First-principles data

| crystal | system | theory | remark | result |
|---|---|---|---|---|
| CCN* dissociation to C2* + N* at the (211) surface of rhodium | - | optB88-vdW//rev-vdW-DF2 | not checked against measurements | ΔE of reaction with adsorbates at infinite separation -0.51 eV |
| non-crystalline InGaZnO<sub>4</sub> with 6.9 surface OH per nm² | reaction O-H* + O-SiMe2(NMe2)* → (O)2SiMe2* + HNMe2 (later ligand exchange; following O-H* + SiMe2(NMe2)2 → O-SiMe2(NMe2)* + HNMe2; the grafted Si is bonded to one O of the surface), 1.16 nm² cell | HSE06-D3(BJ)//r²SCAN+rVV10 | not checked against measurements; may be largely strain; one patch of a glass that a learned potential made; other bonds change too | reaction energy to the separated products 1.12 eV; reaction energy to the adsorbed products, before desorption 0.80 eV; energy of desorption of the gaseous product 0.32 eV |
| the reaction H2O* → OH* + H* on Si-terminated PtSi(011) (axes b < a < c) | - | RPBE//rev-vdW-DF2 | not checked against measurements | ΔE of reaction with adsorbates at infinite separation -1.65 eV |
| clean Co(0001) surface | reaction Hf(NMe2)4 → Hf(NMe2)3* + NMe2* (Hf(NMe2)4 = tetrakis(dimethylamido)hafnium) at a full inhibitor layer of acetylacetone (enol) (bound by Hacac → C5H7O2* + ½ H2; 2.7 per nm²), less one molecule per cell,, 1.47 nm² cell | optB88-vdW//r²SCAN+rVV10 | not checked against measurements; the inhibitors move aside, over an unknown barrier | adsorbed-product state energy with respect to the isolated reactants -0.96 eV |
| amorphous Si<sub>3</sub>N<sub>4</sub> film surface with NH<sub>2</sub> and NH site densities of 4.3 and 4.3 nm⁻², respectively | reaction N-H* + Hf(NEtMe)4 → N-Hf(NEtMe)3* + HNEtMe (Hf(NEtMe)4 = tetrakis(ethylmethylamido)hafnium), 2.33 nm² cell | HSE06-D3(BJ)//r²SCAN+rVV10 | not checked against measurements; its edge-sharing tetrahedra may be unusually reactive; one patch of a glass that a learned potential made; the slab has a lower form | adsorbed-product state energy with respect to the isolated reactants -1.42 eV; ΔE, separated reactants → separated products -0.92 eV; net reaction energy with reactants and products at infinite separation and the surface annealed -1.21 eV; energy required to desorb the gaseous product 0.50 eV |
| CCHC(C)O* + O* → CCC(C)O* + OH* step on the (110) surface of Mo | - | RPBE//rev-vdW-DF2 | not checked against measurements | ΔE of reaction with adsorbates at infinite separation 1.37 eV |
| the reaction Ir(PF3)2* → Ir(PF3)* + PF3* on Ir(111) | - | rev-vdW-DF2 | this method puts whole depositions too far uphill | ΔE of reaction with adsorbates at infinite separation 0.03 eV |
| PH<sub>2</sub>_ads → PH_ads + H_ads on silicon-terminated CoSi<sub>2</sub>(111) | - | RPBE//rev-vdW-DF2 | not checked against measurements | ΔE of reaction with adsorbates at infinite separation -0.20 eV |
| surface reaction Al(CH<sub>3</sub>)ClF_ads → AlClF_ads + CH<sub>3</sub>_ads at the Al/Rh-terminated (110) surface of RhAl | - | RPBE//rev-vdW-DF2 | this method puts whole depositions too far uphill | ΔE of reaction with adsorbates at infinite separation 0.14 eV |
| SiF<sub>3</sub>_ads → SiF<sub>2</sub>_ads + F_ads on silicon-terminated NbSi<sub>2</sub>(10-12) | - | r²SCAN+rVV10//rev-vdW-DF2 | not checked against measurements | ΔE of reaction with adsorbates at infinite separation 0.26 eV |
| reaction Ru(C2H5)Cp(CO)2* → Ru(C2H4)Cp(CO)2* + H* on Ru(0001) | - | optB88-vdW//rev-vdW-DF2 | this method puts whole depositions too far uphill | ΔE of reaction with adsorbates at infinite separation -1.40 eV |
| the reaction AlH2F* → AlH2* + F* on W(110) | - | RPBE//rev-vdW-DF2 | this method puts whole depositions too far uphill | ΔE of reaction with adsorbates at infinite separation 1.14 eV |
| reaction Si2H6* → 2 SiH3* on Si-terminated C54-TiSi2(111) precovered with 8.8 Si per nm² | 1.36 nm² cell | rev-vdW-DF2 | not checked against measurements | ΔE of reaction with adsorbates at infinite separation -0.87 eV |
| non-crystalline SiBCN with 8 atom % H (represented by Si<sub>28</sub>B<sub>24</sub>N<sub>54</sub>C<sub>8</sub>H<sub>10</sub>) | reaction B-C + HF → B-F + H-C of one molecule with one B-C bond, at one 1.61 Å bond picked as typical, with the attacked B bonded to 2 N and 1 C, and the leaving C to 1 B and 3 Si at angles of 102°, 110° and 132° to the bond | PBE0-D3(BJ) on r²SCAN+rVV10 geometries | the same calculation in r2SCAN+rVV10 missed its lab check on reaction energies; the glass is a bond-switching model; this glass's gap and easiest reactions may be those of defects | overall reaction energy from the free gas molecule and guest-free glass to the product (negative if downhill) -0.98 eV |
| the reaction CH3C(C)CH* → CH3CCH* + C* on Al/Sc-terminated Al3Sc(111) | - | r²SCAN+rVV10//rev-vdW-DF2 | not checked against measurements; an adsorbed atom has sunk below the surface | ΔE of reaction with adsorbates at infinite separation -0.04 eV |
| the reaction Al(CH3CH(CH2)CH3)2(Cp)* → Al(CH3CH(CH2)CH3)(Cp)* + CH3CH(CH2)CH3* on Al/Ir-terminated IrAl(110) | - | rev-vdW-DF2 | this method puts whole depositions too far uphill | ΔE of reaction with adsorbates at infinite separation -0.40 eV |
| AlN(10-10), with one NH2 on each top Al and one H on each top N | etch step *NH + HBr(g) → Br (held as an anion, near the surface but with no covalent bond to it) + *NH-H (HBr splitting its H-Br bond), 0.93 nm² cell | RPBE//r²SCAN+rVV10 | not checked against measurements; other bonds change too | product energy with respect to the separated reactants -1.03 eV |
| breakup of surface-bound Al(CH<sub>3</sub>CH(CH<sub>3</sub>)O)Cl into AlCl and CH<sub>3</sub>CH(CH<sub>3</sub>)O adsorbates on aluminum-terminated gamma-TiAl(110) | - | RPBE//rev-vdW-DF2 | this method puts whole depositions too far uphill | ΔE of reaction with adsorbates at infinite separation 0.37 eV |
| 4H-SiC(000-1), otherwise H-terminated | reaction SiH3* → SiH2* + H* (decomposition of an adsorbed fragment; the group's H moves to a surface C atom that is two bonds from its site) at two neighbouring top atoms (C-SiH3 and bare C), 0.98 nm² cell | RPBE//r²SCAN+rVV10 | not checked against measurements | reaction energy (ΔE<sub>rxn</sub>) -0.46 eV |
| reaction SiH* → H* + Si* on Sc/Si-terminated ScSi(010) (axes c < a < b) | - | r²SCAN+rVV10//rev-vdW-DF2 | not checked against measurements; the program warned about an electronic state | ΔE of reaction with adsorbates at infinite separation -0.24 eV |
| HfO<sub>2</sub>(-111) (monoclinic, chlorinated, terminal Cl 2.3/nm², bridging Cl 6.9/nm²) | reaction Cl* + MoOCl4 → MoOCl5* (bound by one of its O in the place of that Cl), 1.31 nm² cell | HSE06-D3(BJ)//r²SCAN+rVV10 | not checked against measurements; includes the strain of a crowded layer | adsorbed-product state energy with respect to the isolated reactants -0.17 eV |
| Si<sub>0.5</sub>Ge<sub>0.5</sub>(100)-(2×1), with one H on each dimer atom | etch step (*Ge)GeH3 + H(g) → *Ge• + GeH4(g) (H• breaking the last Ge-Ge back bond; once the site has reacted with 2 H2), 1.22 nm² cell | rev-vdW-DF2//r²SCAN+rVV10 | not checked against measurements; one random arrangement of the alloy | E<sub>rxn</sub>, isolated reactants to isolated products -1.58 eV |
| amorphous Al2O3 with 7.2 OH per nm² | reaction O-H* + MoCl5 → O-MoCl4* + HCl at a full inhibitor layer of butyltrihydroxysilane (bound by Si(nBu)(OH)3 + OH* → SiC4H11O3* + H2O; 3.6 per nm²), less one molecule per cell,, 1.11 nm² cell | rev-vdW-DF2//r²SCAN+rVV10 | not checked against measurements; a product has no bond to the surface, and might desorb; one patch of a glass that a learned potential made; the reference layer relaxed to a lower form; the slab has a lower form | adsorbed-product state energy with respect to the isolated reactants -1.36 eV |
| reaction Ni(iPr-amd)2* → Ni(iPr-amd)* + iPr-amd* on Al/Ni-terminated NiAl(110) | iPr-amd: N,N'-diisopropylacetamidinate | RPBE//rev-vdW-DF2 | this method puts whole depositions too far uphill | ΔE of reaction with adsorbates at infinite separation -1.85 eV |